Simulation summary

With PBE+D3(BJ), we obtain for Mo4S2Se5Te in P3m1, No. 156 a formation enthalpy of -0.70 eV/atom.